compound  space group  case  functional  remark  result
Sb$_2$CrS$_6$  C2/m, no. 12  -  r2SCAN+rVV10  -  density of states within about 0.2 eV of the Fermi energy 0.311 states/eV per atom; spin polarisation near the Fermi level -23.87 %; maximum local spin moment 2.760 Bohr magnetons
SnCuSb$_2$(110)  I$\bar{4}$2d, no. 122  film thickness 4.3 Å  DFT (PBEsol)  doubtful  density of states within about 0.2 eV of the Fermi energy 0.676 states/eV per atom
CuNi$_5$(110)  P4/mmm, no. 123  film thickness 5.2 Å  r2SCAN meta-GGA  -  density of states within about 0.2 eV of the Fermi energy 1.193 states/eV per atom; spin polarisation near the Fermi level -75.98 %; maximum local spin moment 0.898 Bohr magnetons
Ag$_5$HfMg$_4$(101)  P4/mmm, no. 123  film thickness 12.5 Å  r2SCAN meta-GGA  -  density of states within about 0.2 eV of the Fermi energy 0.468 states/eV per atom
NiCo$_2$Rh  P3m1, no. 156  -  DFT (PBEsol)  -  density of states within about 0.2 eV of the Fermi energy 1.163 states/eV per atom; average v$_F$ 2.776 10⁵ m/s; spin polarisation near the Fermi level -32.17 %; shear modulus (VRH average) 112.4 GPa; Hill-averaged Young's modulus 292.6 GPa; elastic stiffness coefficient c$_{11}$ 420.5 GPa
MnMo$_2$V$_6$(001)  C2/m, no. 12  film thickness 18.9 Å  HSE06 hybrid DFT  -  density of states within about 0.2 eV of the Fermi energy 0.752 states/eV per atom
Al$_3$Co$_2$RhHf$_3$(10$\bar{1}$0)  P$\bar{6}$2m, no. 189  film thickness 17.8 Å  MGGAC  -  density of states within about 0.2 eV of the Fermi energy 0.647 states/eV per atom
TaLaSi$_3$  -  (11$\bar{2}$0) thin film, thickness ≈ 9 Å, indices referred to the ordered cell, Ge substituted for the outermost Si  HSE06 hybrid DFT  -  density of states within about 0.2 eV of the Fermi energy 0.499 states/eV per atom
AlCuPt$_2$(100)  I4/mmm, no. 139  film thickness 4.0 Å  r2SCAN meta-GGA  -  density of states within about 0.2 eV of the Fermi energy 0.353 states/eV per atom
Pt$_4$Fe  I4/m, no. 87  -  DFT-LDA  -  density of states within about 0.2 eV of the Fermi energy 1.387 states/eV per atom; spin polarisation near the Fermi level -11.79 %; maximum local spin moment 2.958 Bohr magnetons
SnHf$_6$C(11$\bar{2}$0)  R$\bar{3}$, no. 148  film thickness 12.7 Å  MS0  -  density of states within about 0.2 eV of the Fermi energy 0.854 states/eV per atom
Ti$_4$SiC$_2$Sb(11$\bar{2}$0)  P$\bar{6}$m2, no. 187  film thickness 6.2 Å  vdW-DF  -  density of states within about 0.2 eV of the Fermi energy 0.649 states/eV per atom
Nb6Mn5Ru  Immm  (001) surface, 6.5 Å film  MS-B86bl  -  density of states within about 0.2 eV of the Fermi energy 0.864 states/eV per atom; spin polarisation near the Fermi level -39.45 %; maximum local spin moment 2.586 Bohr magnetons
GaCa$_2$Si  Amm2, no. 38  -  r2SCAN meta-GGA  -  density of states within about 0.2 eV of the Fermi energy 0.290 states/eV per atom; average v$_F$ 4.539 10⁵ m/s
3R-calcium digermanide  R$\bar{3}$m, no. 166  -  r2SCAN meta-GGA  -  density of states within about 0.2 eV of the Fermi energy 0.158 states/eV per atom; average v$_F$ 4.320 10⁵ m/s
Rh$_3$V$_2$Mg(110)  P4/mmm, no. 123  film thickness 8.0 Å  DFT (PBEsol)  doubtful  density of states within about 0.2 eV of the Fermi energy 0.942 states/eV per atom
Ru$_2$MnTa$_3$  -  (110) thin film, approximately 9 Å thick  HSE06 hybrid DFT  doubtful  density of states within about 0.2 eV of the Fermi energy 0.543 states/eV per atom
La5CoAu2  Pbam  (100) surface, 9.0 Å film  vdW-DF-cx  -  density of states within about 0.2 eV of the Fermi energy 1.088 states/eV per atom
CoRuSc$_2$  P4/mmm, no. 123  -  HSE06 hybrid DFT  -  density of states within about 0.2 eV of the Fermi energy 0.317 states/eV per atom
MoV$_3$(010)  Cmcm, no. 63  film thickness 16.8 Å  HSE06 hybrid DFT  -  density of states within about 0.2 eV of the Fermi energy 0.968 states/eV per atom
InPd$_3$(311)  Pm$\bar{3}$m, no. 221  film thickness 3.6 Å  HISS  -  density of states within about 0.2 eV of the Fermi energy 0.346 states/eV per atom
ordered HfAs$_{0.5}$P$_{0.5}$(11$\bar{2}$0)  P6$_3$/mmc, no. 194  film thickness 7.4 Å  DFT (PBEsol)  -  density of states within about 0.2 eV of the Fermi energy 0.548 states/eV per atom
W3MoCr2  P4/mmm  (110) surface, 8.6 Å film  r2SCAN meta-GGA  -  density of states within about 0.2 eV of the Fermi energy 0.852 states/eV per atom
BiCuYb  P6$_3$mc, no. 186  -  DFT (PBEsol)  doubtful  density of states within about 0.2 eV of the Fermi energy 1.485 states/eV per atom